Relaxed structures from a DFT study of these cases:
- MoCl5 adsorbed on α-cristobalite SiO2(101) with 4.9 OCH3 per nm²
- the reaction OMe* + MoCl5 → Cl* + MoCl4(OMe) on α-cristobalite SiO2(101) with 4.9 OCH3 per nm²
- the reaction MoCl5 → MoCl4* + Cl* (opening one of the surface's Si-O bonds) on α-cristobalite SiO2(101) with 4.9 OCH3 per nm²

They can include metastable forms and reference structures, such as a clean host or a free molecule. Learned potentials proposed many of the starting structures, and made any amorphous part.

A slab (C8Cl5H32MoO64Si32, net moment 1 μB), relaxed in r2SCAN+rVV10 with the first 40 atoms held:
142
Lattice="12.8567 0 0 -2.0524 12.6918 0 0 0 30" pbc="T T F"
H 7.08 2.814 6
H 3.353 5.987 6
H -0.375 9.16 6
H 8.755 12.333 6
H 1.73 0.184 6.474
H 10.859 3.357 6.474
H 7.132 6.53 6.474
H 3.405 9.703 6.474
O 5.86 1.102 7.332
O 2.133 4.275 7.332
O 11.262 7.448 7.332
O 7.535 10.621 7.332
Si 6.589 2.542 7.355
Si 2.862 5.715 7.355
Si -0.866 8.888 7.355
Si 8.264 12.061 7.355
Si 2.254 0.294 7.843
O 9.266 0.518 7.774
Si 11.383 3.467 7.843
O 5.539 3.691 7.774
Si 7.656 6.64 7.843
O 1.812 6.864 7.774
Si 3.929 9.813 7.843
O 10.942 10.037 7.774
O 0 2.816 7.898
O 9.129 5.989 7.898
O 5.402 9.162 7.898
O 1.675 12.335 7.898
Si 5.232 0.017 8.345
O 2.383 1.84 8.29
Si 1.505 3.19 8.345
O 11.512 5.013 8.29
Si 10.634 6.363 8.345
O 7.785 8.186 8.29
Si 6.907 9.536 8.345
O 4.058 11.358 8.29
O 7.806 2.577 8.414
O 4.078 5.75 8.414
O 0.351 8.923 8.414
O 9.48 12.096 8.414
Si 9.109 1.724 8.841
Si 5.376 4.889 8.842
Si 1.649 8.065 8.844
Si 10.777 11.236 8.844
O 10.409 2.679 8.863
O 6.675 5.85 8.864
O 2.953 9.021 8.866
O -0.775 12.189 8.867
O 5.27 0.646 9.835
O 1.538 3.828 9.829
O 10.663 7.016 9.822
O 6.899 10.145 9.847
O 8.951 1.144 10.336
O 5.192 4.245 10.309
O 1.457 7.466 10.329
O 10.558 10.627 10.322
Si 4.705 0.387 11.323
O 0.26 2.14 11.345
Si 1.007 3.571 11.331
O 9.326 5.336 11.285
Si 10.1 6.752 11.311
O 1.923 11.641 11.324
Si 6.397 9.922 11.364
O 5.614 8.521 11.478
O 3.673 1.555 11.727
O 9.085 7.93 11.74
Si 9.582 1.348 11.811
Si 5.828 4.429 11.783
O -0.032 4.73 11.752
Si 2.082 7.626 11.811
O -0.185 10.103 11.831
Si -1.65 10.784 11.793
O 5.384 11.111 11.796
O 11.032 0.658 11.93
O 7.296 3.768 11.884
O 3.551 6.966 11.882
O 5.99 5.999 12.114
O 9.725 2.9 12.225
O 2.219 9.184 12.226
O -1.483 12.339 12.186
Si 12.56 1.003 12.346
Si 8.791 4.219 12.326
Si 1.305 10.52 12.302
O 5.922 0.432 12.39
O 2.24 3.63 12.373
O 11.325 6.781 12.364
Si 5.06 7.291 12.366
O 7.642 10.004 12.384
O 8.55 0.617 12.813
Si 3.528 2.749 12.809
O 4.828 3.717 12.831
Si -0.231 5.94 12.81
O 1.091 6.876 12.84
Si 8.915 9.119 12.83
Si 5.219 12.361 12.798
O 10.252 10.037 12.859
H 4.008 10.183 13.632
O 8.846 4.869 13.799
O 1.329 11.132 13.798
O -0.16 1.543 13.864
O 5.083 7.645 13.941
O 3.329 2.089 14.264
O -0.527 5.429 14.313
O 8.59 8.578 14.312
O 5.074 11.82 14.384
C 4.54 10.468 14.535
H 6.671 6.446 14.579
H 0.557 3.7 14.696
H 10.043 7.117 14.655
H 5.375 9.796 14.705
H -0.279 10.261 14.794
H 1.352 0.551 14.88
H 9.589 3.244 14.884
C 0.796 10.427 14.916
C 0.279 0.735 14.959
Cl 6.803 2.073 15.029
C 9.313 4.291 15.018
C 5.778 6.939 14.968
H 1.292 9.459 15.042
H 10.546 12.475 14.988
C 0.426 4.709 15.092
H 1.39 5.227 15.104
C 9.537 7.939 15.165
H 3.871 3.766 15.389
H 10.189 4.848 15.351
H 5.115 6.195 15.417
H 3.857 10.467 15.378
C 3.431 2.771 15.507
H 10.28 8.661 15.515
Cl 9.741 0.585 15.616
H 6.077 7.661 15.728
H 8.521 4.356 15.765
H 0.968 11.034 15.803
H 0.062 1.281 15.877
H 2.438 2.868 15.951
H 8.995 7.544 16.024
H 0.044 4.648 16.111
H 4.065 2.185 16.172
Mo 7.549 0.291 16.267
Cl 3.292 12.508 16.853
Cl 6.131 10.955 17.162
Cl 7.866 1.518 18.14

A slab (C8Cl5H32MoO64Si32, net moment 1 μB), relaxed in r2SCAN+rVV10 with the first 40 atoms held:
142
Lattice="12.8567 0 0 -2.0524 12.6918 0 0 0 30" pbc="T T F"
H 7.08 2.814 6
H 3.353 5.987 6
H -0.375 9.16 6
H 8.755 12.333 6
H 1.73 0.184 6.474
H 10.859 3.357 6.474
H 7.132 6.53 6.474
H 3.405 9.703 6.474
O 5.86 1.102 7.332
O 2.133 4.275 7.332
O 11.262 7.448 7.332
O 7.535 10.621 7.332
Si 6.589 2.542 7.355
Si 2.862 5.715 7.355
Si -0.866 8.888 7.355
Si 8.264 12.061 7.355
Si 2.254 0.294 7.843
O 9.266 0.518 7.774
Si 11.383 3.467 7.843
O 5.539 3.691 7.774
Si 7.656 6.64 7.843
O 1.812 6.864 7.774
Si 3.929 9.813 7.843
O 10.942 10.037 7.774
O 0 2.816 7.898
O 9.129 5.989 7.898
O 5.402 9.162 7.898
O 1.675 12.335 7.898
Si 5.232 0.017 8.345
O 2.383 1.84 8.29
Si 1.505 3.19 8.345
O 11.512 5.013 8.29
Si 10.634 6.363 8.345
O 7.785 8.186 8.29
Si 6.907 9.536 8.345
O 4.058 11.358 8.29
O 7.806 2.577 8.414
O 4.078 5.75 8.414
O 0.351 8.923 8.414
O 9.48 12.096 8.414
Si 9.109 1.724 8.844
Si 5.375 4.889 8.841
Si 1.65 8.063 8.848
Si 10.776 11.237 8.842
O 10.41 2.678 8.864
O 6.676 5.848 8.865
O 2.952 9.023 8.865
O -0.774 12.189 8.867
O 5.263 0.641 9.838
O 1.544 3.828 9.828
O 10.666 7 9.828
O 6.907 10.162 9.842
O 8.948 1.147 10.34
O 5.17 4.247 10.304
O 1.476 7.465 10.336
O 10.55 10.629 10.319
Si 4.713 0.361 11.328
O 0.293 2.113 11.333
Si 1.022 3.554 11.33
O 9.383 5.27 11.295
Si 10.12 6.704 11.318
O 1.937 11.612 11.326
O 5.64 8.481 11.397
Si 6.411 9.894 11.354
O 9.078 7.862 11.741
Si 9.587 1.317 11.817
O 3.675 1.514 11.757
O 7.3 3.75 11.812
Si 5.831 4.409 11.769
O -0.026 4.699 11.761
Si 2.091 7.611 11.826
O -0.192 10.086 11.806
Si -1.657 10.768 11.789
O 5.37 11.041 11.832
O 11.049 0.648 11.904
O 3.567 6.965 11.915
O 5.989 5.972 12.127
O -1.482 12.317 12.208
Si 12.572 0.991 12.339
O 9.706 2.857 12.279
Si 8.776 4.181 12.331
Si 5.094 7.293 12.342
O 2.204 9.167 12.258
Si 1.29 10.504 12.301
O 5.943 0.403 12.379
O 2.261 3.617 12.366
O 11.347 6.761 12.365
O 7.657 9.959 12.374
O 8.585 0.527 12.807
Si 3.54 2.73 12.814
O 4.851 3.681 12.824
Si -0.219 5.911 12.82
O 1.11 6.838 12.845
Si 8.93 9.055 12.813
O 10.241 10.01 12.842
Si 5.224 12.315 12.805
H 3.978 10.188 13.649
O 8.7 4.822 13.8
O 1.277 11.135 13.79
O -0.169 1.551 13.851
O 5.213 7.74 13.893
O 3.323 2.112 14.288
O -0.525 5.394 14.316
O 8.691 8.419 14.275
O 5.049 11.819 14.406
C 4.358 10.545 14.602
H 0.687 3.75 14.702
H 6.719 6.614 14.782
H -0.373 10.344 14.784
H 1.354 0.604 14.892
Cl 6.957 2.165 14.911
H 9.942 3.564 14.908
C 5.668 6.87 14.933
C 0.71 10.448 14.901
C 0.277 0.77 14.96
C 9.363 4.484 15.016
H 5.076 5.951 14.965
H 1.148 9.451 15.014
H 5.075 9.833 14.997
H 10.563 12.5 15.001
C 0.407 4.71 15.142
H 7.54 9.882 15.219
H 3.204 3.937 15.306
H 1.302 5.32 15.298
H 10.032 5.299 15.286
H 3.538 10.708 15.294
C 8.394 9.225 15.411
C 3.433 2.882 15.481
Cl 9.719 0.421 15.64
H 9.254 9.841 15.69
H 8.61 4.341 15.792
H 0.92 11.033 15.796
H 0.044 1.326 15.868
H 4.445 2.799 15.883
H 5.551 7.401 15.878
H -0.072 4.532 16.105
Mo 7.497 0.375 16.241
H 2.726 2.485 16.21
H 8.15 8.561 16.239
Cl 5.24 0.101 16.705
Cl 5.858 11.064 17.332
Cl 7.844 1.671 18.063

A slab (C8Cl5H32MoO64Si32, net moment 1 μB), relaxed in r2SCAN+rVV10 with the first 40 atoms held:
142
Lattice="12.8567 0 0 -2.0524 12.6918 0 0 0 30" pbc="T T F"
H 7.08 2.814 6
H 3.353 5.987 6
H -0.375 9.16 6
H 8.755 12.333 6
H 1.73 0.184 6.474
H 10.859 3.357 6.474
H 7.132 6.53 6.474
H 3.405 9.703 6.474
O 5.86 1.102 7.332
O 2.133 4.275 7.332
O 11.262 7.448 7.332
O 7.535 10.621 7.332
Si 6.589 2.542 7.355
Si 2.862 5.715 7.355
Si -0.866 8.888 7.355
Si 8.264 12.061 7.355
Si 2.254 0.294 7.843
O 9.266 0.518 7.774
Si 11.383 3.467 7.843
O 5.539 3.691 7.774
Si 7.656 6.64 7.843
O 1.812 6.864 7.774
Si 3.929 9.813 7.843
O 10.942 10.037 7.774
O 0 2.816 7.898
O 9.129 5.989 7.898
O 5.402 9.162 7.898
O 1.675 12.335 7.898
Si 5.232 0.017 8.345
O 2.383 1.84 8.29
Si 1.505 3.19 8.345
O 11.512 5.013 8.29
Si 10.634 6.363 8.345
O 7.785 8.186 8.29
Si 6.907 9.536 8.345
O 4.058 11.358 8.29
O 7.806 2.577 8.414
O 4.078 5.75 8.414
O 0.351 8.923 8.414
O 9.48 12.096 8.414
Si 9.104 1.717 8.843
Si 5.376 4.892 8.844
Si 1.65 8.064 8.845
Si 10.779 11.239 8.845
O 10.405 2.675 8.866
O 6.68 5.847 8.866
O 2.952 9.021 8.866
O -0.774 12.193 8.865
O 5.26 0.649 9.832
O 1.544 3.844 9.822
O 10.645 6.991 9.835
O 6.941 10.171 9.832
O 8.912 1.095 10.319
O 5.176 4.293 10.328
O 1.459 7.463 10.33
O 10.586 10.65 10.336
Si 4.706 0.397 11.325
O 0.208 2.143 11.252
Si 0.971 3.569 11.305
Si 10.103 6.75 11.334
O 5.633 8.495 11.336
Si 6.386 9.924 11.326
O 1.894 11.663 11.341
O 9.325 5.335 11.374
O 3.677 1.567 11.733
O -0.058 4.734 11.731
O 5.353 11.094 11.731
Si 9.533 1.272 11.799
Si 5.797 4.454 11.811
Si 2.081 7.625 11.813
O 9.091 7.931 11.759
Si -1.651 10.823 11.819
O 11.003 0.612 11.897
O 7.261 3.781 11.886
O 3.553 6.969 11.898
O -0.187 10.15 11.908
O 9.683 2.836 12.166
O 5.952 6.012 12.217
O 2.215 9.183 12.221
O -1.499 12.382 12.223
Si 12.516 1.036 12.289
Si 8.772 4.159 12.329
Si 5.065 7.358 12.328
Si 1.328 10.528 12.336
O 5.927 0.449 12.382
O 2.179 3.597 12.377
O 11.34 6.795 12.372
O 7.604 9.986 12.388
O 8.546 0.533 12.84
Si 3.486 2.76 12.813
O 4.8 3.708 12.84
Si -0.23 5.931 12.811
O 1.099 6.86 12.842
Si 8.899 9.133 12.829
Si 5.171 12.286 12.816
O 10.216 10.078 12.856
O -0.236 1.704 13.762
O 5.151 7.944 13.836
O 8.838 4.655 13.868
O 1.406 11.097 13.852
O 3.205 2.221 14.31
O -0.527 5.399 14.307
O 8.624 8.593 14.33
O 4.885 11.745 14.309
H 9.459 6.687 14.454
H 4.364 0.546 14.738
H 10.251 3.403 14.746
H 0.777 3.821 14.702
H 1.013 0.453 14.847
H 5.984 10.051 14.807
C 0.063 0.982 14.948
H 6.365 6.675 14.947
H 2.774 9.917 14.881
C 9.282 3.858 14.963
C 5.373 7.133 14.986
C 9.493 7.649 14.964
H 10.527 8.007 14.978
C 1.754 10.295 14.978
H 6.835 11.598 15.045
C 4.194 1.561 15.101
H 5.14 2.11 15.084
C 0.457 4.773 15.129
H 4.616 6.348 15.07
H 1.065 9.452 15.091
C 5.867 11.093 15.114
H 12.121 0.269 15.179
H 8.554 3.075 15.192
H 1.329 5.422 15.251
H 0.137 1.697 15.767
H 9.384 4.516 15.827
H 5.312 7.779 15.862
H 1.69 10.927 15.865
H 9.149 7.521 15.989
H 3.824 1.524 16.126
H 0.006 4.599 16.106
H 5.527 11.135 16.149
Cl 11.014 10.536 16.227
Cl 8.599 12.362 17.458
Cl 7.605 9.35 17.671
Mo 9.605 10.331 17.915
Cl 10.48 8.289 18.547
Cl 10.161 11.129 19.934

A slab (C8Cl5H32MoO64Si32, net moment 1 μB), relaxed in r2SCAN+rVV10 with the first 40 atoms held:
142
Lattice="12.8567 0 0 -2.0524 12.6918 0 0 0 30" pbc="T T F"
H 7.08 2.814 6
H 3.353 5.987 6
H -0.375 9.16 6
H 8.755 12.333 6
H 1.73 0.184 6.474
H 10.859 3.357 6.474
H 7.132 6.53 6.474
H 3.405 9.703 6.474
O 5.86 1.102 7.332
O 2.133 4.275 7.332
O 11.262 7.448 7.332
O 7.535 10.621 7.332
Si 6.589 2.542 7.355
Si 2.862 5.715 7.355
Si -0.866 8.888 7.355
Si 8.264 12.061 7.355
Si 2.254 0.294 7.843
O 9.266 0.518 7.774
Si 11.383 3.467 7.843
O 5.539 3.691 7.774
Si 7.656 6.64 7.843
O 1.812 6.864 7.774
Si 3.929 9.813 7.843
O 10.942 10.037 7.774
O 0 2.816 7.898
O 9.129 5.989 7.898
O 5.402 9.162 7.898
O 1.675 12.335 7.898
Si 5.232 0.017 8.345
O 2.383 1.84 8.29
Si 1.505 3.19 8.345
O 11.512 5.013 8.29
Si 10.634 6.363 8.345
O 7.785 8.186 8.29
Si 6.907 9.536 8.345
O 4.058 11.358 8.29
O 7.806 2.577 8.414
O 4.078 5.75 8.414
O 0.351 8.923 8.414
O 9.48 12.096 8.414
Si 9.108 1.724 8.841
Si 5.377 4.889 8.843
Si 1.649 8.065 8.843
Si 10.778 11.236 8.844
O 10.41 2.678 8.863
O 6.675 5.852 8.864
O 2.952 9.022 8.866
O -0.774 12.19 8.866
O 5.261 0.643 9.836
O 1.54 3.834 9.826
O 10.664 7.017 9.821
O 6.898 10.144 9.847
O 8.946 1.141 10.335
O 5.202 4.246 10.31
O 1.457 7.462 10.326
O 10.566 10.632 10.324
Si 4.723 0.403 11.338
O 0.28 2.143 11.349
Si 1.016 3.58 11.331
O 9.341 5.34 11.303
Si 10.11 6.758 11.314
Si 6.405 9.934 11.368
O 1.945 11.656 11.382
O 5.62 8.537 11.505
O 3.69 1.568 11.746
O 9.094 7.935 11.742
Si 9.595 1.344 11.804
Si 5.843 4.438 11.781
O -0.029 4.733 11.754
Si 2.095 7.621 11.802
O -0.167 10.109 11.818
Si -1.632 10.788 11.79
O 5.396 11.128 11.794
O 11.047 0.655 11.901
O 7.31 3.775 11.885
O 3.564 6.96 11.86
O 6.01 6.011 12.102
O 9.74 2.896 12.214
O 2.239 9.179 12.213
O -1.469 12.343 12.191
Si 12.569 1.004 12.338
Si 8.807 4.214 12.334
Si 1.321 10.509 12.319
O 5.958 0.47 12.381
O 2.253 3.652 12.366
O 11.342 6.797 12.36
Si 5.066 7.289 12.367
O 7.66 10.021 12.376
O 8.586 0.608 12.825
Si 3.538 2.772 12.814
O 4.836 3.743 12.833
Si -0.22 5.948 12.808
O 1.109 6.873 12.837
Si 8.928 9.13 12.826
Si 5.235 12.373 12.803
O 10.271 10.038 12.857
H 4.173 10.068 13.647
O 8.87 4.842 13.817
O 1.317 11.057 13.842
O -0.183 1.546 13.859
O 5.061 7.613 13.949
O 3.322 2.136 14.279
O -0.522 5.441 14.312
O 8.6 8.597 14.311
O 5.068 11.812 14.376
C 4.719 10.4 14.526
H 6.726 6.526 14.594
H 5.639 9.835 14.645
H 0.597 3.731 14.682
H 9.986 7.078 14.666
H -0.253 9.977 14.691
H 1.291 0.533 14.91
H 9.697 3.229 14.856
C 0.783 10.265 14.901
C 0.219 0.738 14.966
Cl 6.823 2.178 14.983
C 9.378 4.261 15.018
C 5.763 6.887 14.96
H 1.379 9.359 15.049
H 10.471 12.487 14.991
C 0.424 4.725 15.099
H 1.371 5.269 15.156
C 9.548 7.949 15.156
H 3.537 3.949 15.306
H 10.234 4.847 15.349
H 5.162 6.038 15.295
H 10.344 8.644 15.439
H 4.089 10.298 15.403
C 3.384 2.881 15.489
Cl 9.557 0.444 15.703
H 8.595 4.275 15.775
H 5.93 7.564 15.798
H 0.81 10.862 15.811
H -0.002 1.294 15.877
H 2.447 2.747 16.036
H 4.21 2.51 16.096
H 0.013 4.625 16.104
H 9.023 7.627 16.055
Mo 7.35 0.33 16.276
Cl 3.062 12.542 16.454
Cl 5.787 11.085 17.475
Cl 7.491 1.611 18.13

A slab (C8Cl5H32MoO64Si32, net moment 1 μB), relaxed in r2SCAN+rVV10 with the first 40 atoms held:
142
Lattice="12.8567 0 0 -2.0524 12.6918 0 0 0 30" pbc="T T F"
H 7.08 2.814 6
H 3.353 5.987 6
H -0.375 9.16 6
H 8.755 12.333 6
H 1.73 0.184 6.474
H 10.859 3.357 6.474
H 7.132 6.53 6.474
H 3.405 9.703 6.474
O 5.86 1.102 7.332
O 2.133 4.275 7.332
O 11.262 7.448 7.332
O 7.535 10.621 7.332
Si 6.589 2.542 7.355
Si 2.862 5.715 7.355
Si -0.866 8.888 7.355
Si 8.264 12.061 7.355
Si 2.254 0.294 7.843
O 9.266 0.518 7.774
Si 11.383 3.467 7.843
O 5.539 3.691 7.774
Si 7.656 6.64 7.843
O 1.812 6.864 7.774
Si 3.929 9.813 7.843
O 10.942 10.037 7.774
O 0 2.816 7.898
O 9.129 5.989 7.898
O 5.402 9.162 7.898
O 1.675 12.335 7.898
Si 5.232 0.017 8.345
O 2.383 1.84 8.29
Si 1.505 3.19 8.345
O 11.512 5.013 8.29
Si 10.634 6.363 8.345
O 7.785 8.186 8.29
Si 6.907 9.536 8.345
O 4.058 11.358 8.29
O 7.806 2.577 8.414
O 4.078 5.75 8.414
O 0.351 8.923 8.414
O 9.48 12.096 8.414
Si 5.375 4.892 8.842
Si 1.647 8.066 8.842
Si 10.778 11.236 8.842
Si 9.106 1.719 8.851
O 10.408 2.675 8.864
O 6.68 5.845 8.867
O 2.954 9.017 8.866
O -0.776 12.192 8.866
O 5.264 0.65 9.833
O 1.538 3.824 9.831
O 10.673 7.001 9.831
O 6.944 10.162 9.835
O 8.931 1.141 10.349
O 5.155 4.292 10.323
O 1.43 7.47 10.324
O 10.572 10.614 10.315
Si 4.699 0.376 11.32
O 0.203 2.129 11.296
Si 0.97 3.552 11.316
O 9.377 5.268 11.27
Si 10.107 6.711 11.313
O 5.634 8.474 11.329
Si 6.391 9.902 11.328
O 1.886 11.642 11.298
O 3.667 1.543 11.737
O -0.055 4.723 11.733
O 9.066 7.867 11.738
O 5.368 11.078 11.733
Si 5.759 4.454 11.809
Si 2.051 7.625 11.805
Si -1.66 10.773 11.796
Si 9.514 1.307 11.851
O 7.232 3.799 11.89
O 3.516 6.95 11.867
O -0.188 10.117 11.876
O 10.986 0.657 11.98
O 5.903 6.007 12.232
O 2.209 9.176 12.232
O -1.524 12.334 12.181
Si 12.529 1.003 12.323
O 9.628 2.864 12.276
Si 8.736 4.213 12.313
Si 5.018 7.358 12.311
Si 1.317 10.523 12.311
O 5.908 0.407 12.389
O 2.177 3.58 12.389
O 11.309 6.747 12.396
O 7.604 9.923 12.394
Si 3.476 2.731 12.823
O 4.787 3.687 12.842
Si -0.237 5.91 12.821
O 1.072 6.867 12.841
Si 8.903 9.065 12.82
O 10.221 10.009 12.829
Si 5.163 12.26 12.825
O 8.519 0.53 12.855
O -0.121 1.582 13.822
O 8.79 4.894 13.779
O 5.052 7.966 13.812
O 1.383 11.138 13.808
O 3.208 2.192 14.32
O -0.486 5.364 14.321
O 8.648 8.522 14.319
O 4.883 11.692 14.309
H 6.956 4.317 14.598
C 7.753 5.053 14.738
H 7.34 6.061 14.662
H 1.146 0.235 14.768
H 4.451 0.581 14.768
H 0.751 3.747 14.764
H 9.95 6.964 14.792
H 6.017 10.016 14.784
C 0.209 0.767 14.945
H 4.712 6.229 14.922
C 4.453 7.293 14.913
H 3.364 7.391 14.877
H 1.121 9.425 14.977
H 2.745 10.166 15.027
C 1.673 10.369 14.972
H 6.84 11.578 15.028
C 4.218 1.585 15.128
H 5.131 2.186 15.128
C 0.534 4.757 15.117
H 1.454 5.349 15.088
C 9.672 7.961 15.141
H 10.561 8.597 15.143
C 5.884 11.052 15.102
H 12.269 0.046 15.154
Cl 10.521 2.988 15.375
H 8.18 4.913 15.733
H 0.33 1.422 15.808
H 4.822 7.754 15.83
H 1.375 10.956 15.841
H 3.834 1.528 16.147
H 0.17 4.714 16.144
H 5.553 11.084 16.14
H 9.28 7.895 16.155
Cl 7.718 1.592 16.486
Mo 9.806 2.192 17.268
Cl 10.16 0.006 17.706
Cl 11.757 2.633 18.43
Cl 8.768 3.621 18.671

A slab (C8H32O64Si32), relaxed in r2SCAN+rVV10 with the first 40 atoms held:
136
Lattice="12.8567 0 0 -2.0524 12.6918 0 0 0 30" pbc="T T F"
H 7.08 2.814 6
H 3.353 5.987 6
H -0.375 9.16 6
H 8.755 12.333 6
H 1.73 0.184 6.474
H 10.859 3.357 6.474
H 7.132 6.53 6.474
H 3.405 9.703 6.474
O 5.86 1.102 7.332
O 2.133 4.275 7.332
O 11.262 7.448 7.332
O 7.535 10.621 7.332
Si 6.589 2.542 7.355
Si 2.862 5.715 7.355
Si -0.866 8.888 7.355
Si 8.264 12.061 7.355
Si 2.254 0.294 7.843
O 9.266 0.518 7.774
Si 11.383 3.467 7.843
O 5.539 3.691 7.774
Si 7.656 6.64 7.843
O 1.812 6.864 7.774
Si 3.929 9.813 7.843
O 10.942 10.037 7.774
O 0 2.816 7.898
O 9.129 5.989 7.898
O 5.402 9.162 7.898
O 1.675 12.335 7.898
Si 5.232 0.017 8.345
O 2.383 1.84 8.29
Si 1.505 3.19 8.345
O 11.512 5.013 8.29
Si 10.634 6.363 8.345
O 7.785 8.186 8.29
Si 6.907 9.536 8.345
O 4.058 11.358 8.29
O 7.806 2.577 8.414
O 4.078 5.75 8.414
O 0.351 8.923 8.414
O 9.48 12.096 8.414
Si 9.106 1.719 8.842
Si 5.376 4.891 8.844
Si 1.65 8.065 8.847
Si 10.774 11.237 8.84
O 10.407 2.676 8.865
O 6.679 5.847 8.865
O 2.952 9.021 8.866
O -0.775 12.188 8.867
O 5.277 0.624 9.845
O 1.541 3.828 9.83
O 10.671 7.006 9.827
O 6.928 10.173 9.832
O 8.922 1.115 10.323
O 5.181 4.286 10.327
O 1.464 7.473 10.338
O 10.533 10.631 10.314
Si 4.733 0.366 11.344
O 0.252 2.117 11.309
Si 1 3.549 11.323
O 9.332 5.319 11.291
Si 10.105 6.737 11.312
O 5.614 8.491 11.321
Si 6.381 9.914 11.33
O 1.917 11.634 11.357
O 3.693 1.542 11.724
O 9.082 7.905 11.734
Si 9.55 1.296 11.8
Si 5.807 4.454 11.808
O -0.042 4.701 11.755
Si 2.069 7.624 11.83
O -0.21 10.091 11.789
Si -1.673 10.775 11.781
O 5.358 11.084 11.764
O 11.016 0.625 11.89
O 7.273 3.783 11.891
O 3.545 6.981 11.924
O 9.699 2.859 12.186
O 5.954 6.013 12.203
O -1.5 12.327 12.196
Si 12.535 0.991 12.309
Si 8.788 4.186 12.3
Si 5.067 7.358 12.331
O 2.177 9.176 12.274
Si 1.265 10.512 12.305
O 5.934 0.406 12.422
O 2.225 3.59 12.376
O 11.324 6.76 12.372
O 7.607 9.95 12.38
O 8.557 0.568 12.833
Si 3.528 2.728 12.804
O 4.818 3.708 12.846
Si -0.239 5.909 12.815
O 1.085 6.842 12.845
Si 8.896 9.094 12.82
O 10.226 10.026 12.844
Si 5.221 12.284 12.849
O -0.211 1.572 13.818
O 8.882 4.786 13.802
O 5.176 7.936 13.836
O 1.19 11.116 13.807
O 3.331 2.07 14.266
O -0.536 5.383 14.316
O 8.621 8.544 14.312
H 3.891 10.118 14.328
O 5.162 11.773 14.374
H 0.609 3.692 14.7
H 6.494 6.597 14.732
H 9.832 6.889 14.674
H -0.379 10.124 14.747
H 1.087 0.35 14.879
C 0.073 0.752 14.949
H 10.129 3.522 14.878
C 0.683 10.347 14.889
C 9.15 4 14.958
C 5.637 7.228 14.979
H 1.231 9.405 14.997
C 4.156 10.965 14.966
H 10.162 12.62 15.032
H 8.384 3.232 15.099
C 0.437 4.696 15.096
H 1.383 5.247 15.113
C 9.597 7.866 15.097
H 10.517 8.454 15.17
H 3.263 11.56 15.163
H 4.504 3.35 15.415
H 4.835 6.61 15.394
C 3.656 2.667 15.508
H 5.948 7.964 15.72
H -0.006 1.378 15.838
H 9.149 4.67 15.818
H 0.802 10.932 15.802
H 2.796 3.216 15.904
H 4.555 10.579 15.905
H 0.054 4.621 16.114
H 9.182 7.737 16.097
H 3.918 1.873 16.208

A slab (C8H32O64Si32), relaxed in r2SCAN+rVV10 with the first 40 atoms held:
136
Lattice="12.8567 0 0 -2.0524 12.6918 0 0 0 30" pbc="T T F"
H 7.08 2.814 6
H 3.353 5.987 6
H -0.375 9.16 6
H 8.755 12.333 6
H 1.73 0.184 6.474
H 10.859 3.357 6.474
H 7.132 6.53 6.474
H 3.405 9.703 6.474
O 5.86 1.102 7.332
O 2.133 4.275 7.332
O 11.262 7.448 7.332
O 7.535 10.621 7.332
Si 6.589 2.542 7.355
Si 2.862 5.715 7.355
Si -0.866 8.888 7.355
Si 8.264 12.061 7.355
Si 2.254 0.295 7.843
O 9.267 0.518 7.774
Si 11.383 3.467 7.843
O 5.539 3.691 7.774
Si 7.656 6.64 7.843
O 1.812 6.864 7.774
Si 3.929 9.813 7.843
O 10.941 10.037 7.774
O 0 2.816 7.898
O 9.129 5.989 7.898
O 5.402 9.162 7.898
O 1.675 12.335 7.898
Si 5.232 0.017 8.345
O 2.383 1.84 8.29
Si 1.505 3.19 8.345
O 11.512 5.013 8.29
Si 10.634 6.363 8.345
O 7.785 8.186 8.29
Si 6.907 9.536 8.345
O 4.058 11.358 8.29
O 7.806 2.577 8.414
O 4.078 5.75 8.414
O 0.351 8.923 8.414
O 9.481 12.096 8.414
Si 9.103 1.719 8.839
Si 5.376 4.89 8.843
Si 1.65 8.065 8.847
Si 10.776 11.238 8.842
O 10.407 2.674 8.865
O 6.678 5.847 8.865
O 2.952 9.022 8.865
O -0.774 12.19 8.867
O 5.272 0.644 9.837
O 1.54 3.826 9.83
O 10.675 7.002 9.828
O 6.928 10.167 9.836
O 8.902 1.107 10.315
O 5.185 4.267 10.318
O 1.465 7.472 10.337
O 10.553 10.641 10.323
Si 4.746 0.371 11.338
O 0.28 2.103 11.322
Si 1.006 3.546 11.326
O 9.349 5.308 11.295
Si 10.116 6.728 11.316
O 5.628 8.479 11.333
Si 6.394 9.901 11.338
O 1.956 11.623 11.334
O 9.088 7.891 11.738
O 11.014 0.598 11.838
Si 9.551 1.281 11.783
O 3.704 1.524 11.771
Si 5.823 4.428 11.794
O -0.043 4.691 11.756
Si 2.078 7.614 11.827
O -0.191 10.115 11.818
Si -1.663 10.781 11.797
O 5.367 11.063 11.786
O 7.293 3.764 11.869
O 3.553 6.966 11.908
O 9.718 2.84 12.168
O 5.965 5.989 12.177
O -1.513 12.328 12.24
Si 12.515 0.99 12.303
Si 8.804 4.166 12.293
Si 5.077 7.331 12.321
O 2.19 9.167 12.272
Si 1.3 10.517 12.299
O 5.962 0.412 12.401
O 2.234 3.6 12.374
O 11.335 6.754 12.376
O 7.623 9.939 12.385
O 8.574 0.558 12.837
Si 3.523 2.742 12.826
O 4.848 3.676 12.838
Si -0.23 5.898 12.821
O 1.096 6.831 12.841
Si 8.91 9.079 12.827
O 10.242 10.008 12.845
Si 5.231 12.279 12.851
O 12.543 1.609 13.8
O 8.891 4.74 13.805
O 5.194 7.879 13.838
O 1.277 11.156 13.791
H 3.917 10.111 14.159
O 3.238 2.238 14.334
O -0.519 5.374 14.322
O 8.645 8.531 14.321
O 5.14 11.795 14.384
H 0.597 3.666 14.736
H 9.791 6.841 14.723
H -0.376 10.27 14.698
H 4.286 0.496 14.751
H 10.201 3.498 14.835
H 6.411 6.505 14.811
H 11.205 0.46 14.91
C 9.202 3.93 14.936
C 0.68 10.486 14.893
C 4.306 10.782 14.926
C 12.232 0.834 14.952
C 5.476 7.05 14.959
H -1.99 12.679 15.046
C 4.203 1.526 15.105
H 5.185 2.004 15.051
H 8.47 3.125 15.059
C 0.46 4.685 15.101
H 1.421 5.207 15.074
H 4.665 6.335 15.132
C 9.635 7.856 15.093
H 10.589 8.393 15.067
H 1.199 9.546 15.11
H 3.471 11.243 15.457
H 4.901 10.192 15.625
H 12.342 1.477 15.825
H 9.179 4.571 15.817
H 5.577 7.695 15.831
H 0.751 11.142 15.762
H 3.865 1.527 16.141
H 0.1 4.659 16.13
H 9.28 7.818 16.123
